* Cd-site-doped CdTe (F-43m) with 4.5×10²⁰ Li atoms per cm³ (3.12% of that sublattice), neutral dopant repeated periodically, cell clamped at the dopant-free r2SCAN+rVV10 lattice, SO coupling ignored: HSE06 on r2SCAN geometries (remark: not checked against measurements) number of valence-band holes per acceptor 1, calculated undoped host band gap 1.543 eV
* Fd-3m germanium host with magnesium impurities at 3.12% occupancy of the Ge site (1.4×10²¹ cm⁻³), periodically repeated neutral dopants, lattice constants fixed at the undoped r2SCAN values, no SOC, L-point conduction band edge: r2SCAN (remark: not checked against measurements) number of valence-band holes per acceptor 2
* Cd-site-doped CdTe (F-43m) with 9.0×10²⁰ Cu atoms per cm³ (6.25% of that sublattice), neutral dopant repeated periodically, cell clamped at the dopant-free r2SCAN+rVV10 lattice, SO coupling ignored: LAK on r2SCAN geometries (remark: not checked against measurements) number of valence-band holes per acceptor 1
* Al-site-doped AlP (F-43m) with 7.6×10²⁰ Zn atoms per cm³ (3.12% of that sublattice), periodic dopants in charge state q = 0, undoped lattice parameters from r2SCAN, w/o SOC: r2SCAN (remark: not checked against measurements) number of valence-band holes per acceptor 1
* GaP (F-43m) with Ge on 1.56% of the P sites (3.9×10²⁰ cm⁻³), periodic array of neutral dopants, at the undoped r2SCAN lattice, no spin-orbit coupling: r2SCAN (remark: not checked against measurements; one dopant per cell can't show mixed charge states) number of valence-band holes per acceptor 1
* heavily doped Ge (Fd-3m) with Cd substituting for 1.56% of the host atoms (6.8×10²⁰ cm⁻³), periodically repeated neutral dopants, lattice constants fixed at the undoped r2SCAN values, no SOC, L-point conduction band edge: TASK on r2SCAN geometries (remark: not checked against measurements) number of valence-band holes per acceptor 2
* In-site-doped InAs (F-43m) with 2.8×10²⁰ Ca atoms per cm³ (1.56% of that sublattice), neutral dopant repeated periodically, cell clamped at the dopant-free r2SCAN+rVV10 lattice, SO coupling ignored: LAK on r2SCAN geometries (remark: not checked against measurements) number of valence-band holes per acceptor 1
* P-site-doped BP (F-43m) with 6.7×10²⁰ C atoms per cm³ (1.56% of that sublattice), periodic dopants in charge state q = 0, undoped lattice parameters from r2SCAN, w/o SOC: LAK on r2SCAN geometries (remark: not checked against measurements) number of valence-band holes per acceptor 1
* InSb (F-43m) with Mg on 1.56% of the In sites (2.3×10²⁰ cm⁻³), periodic array of neutral dopants, at the undoped r2SCAN+rVV10 lattice, no spin-orbit coupling: TASK on r2SCAN geometries (remark: not checked against measurements) number of valence-band holes per acceptor 1
* InSb (F-43m) with Ge on 1.56% of the Sb sites (2.3×10²⁰ cm⁻³), periodic array of neutral dopants, at the undoped r2SCAN+rVV10 lattice, no spin-orbit coupling: LAK on r2SCAN geometries (remark: not checked against measurements) number of valence-band holes per acceptor 1
* 2H-stacked MoS2 (P63/mmc) in which tantalum substitutes for 3.12% of the molybdenum atoms (impurity density 5.8×10²⁰ cm⁻³), ordered uncharged dopants in a bulk layered crystal, r2SCAN+rVV10-optimized lattice of the undoped material, spin-orbit effects ignored: LAK on r2SCAN+rVV10 geometries (remark: not checked against measurements) number of valence-band holes per acceptor 1
* Cd-substituted GaSb (F-43m, Ga-site dopant fraction 6.25%, dopant concentration 1.1×10²¹ cm⁻³), neutral dopant repeated periodically, cell clamped at the dopant-free r2SCAN+rVV10 lattice, SO coupling ignored: HSE06 on r2SCAN geometries (remark: not checked against measurements) number of valence-band holes per acceptor 1, calculated undoped host band gap 0.838 eV
* InAlP2 (P-4m2) with Zn on 12.5% of the In sites (1.4×10²¹ cm⁻³), ordered alloy, periodic array of neutral dopants, at the undoped r2SCAN lattice, no spin-orbit coupling: TASK on r2SCAN geometries (remark: not checked against measurements) number of valence-band holes per acceptor 1
* Be-substituted BAs (F-43m, B-site dopant fraction 3.12%, dopant concentration 1.1×10²¹ cm⁻³), periodic dopants in charge state q = 0, undoped lattice parameters from r2SCAN, w/o SOC: TASK on r2SCAN geometries (remark: not checked against measurements) number of valence-band holes per acceptor 1
* GaP (F-43m) with Mg on 6.25% of the Ga sites (1.5×10²¹ cm⁻³), periodic array of neutral dopants, at the undoped r2SCAN lattice, no spin-orbit coupling: LAK on r2SCAN geometries (remark: not checked against measurements) number of valence-band holes per acceptor 1
* Si-substituted BAs (F-43m, As-site dopant fraction 3.12%, dopant concentration 1.1×10²¹ cm⁻³), periodic dopants in charge state q = 0, undoped lattice parameters from r2SCAN, w/o SOC: LAK on r2SCAN geometries (remark: not checked against measurements) number of valence-band holes per acceptor 1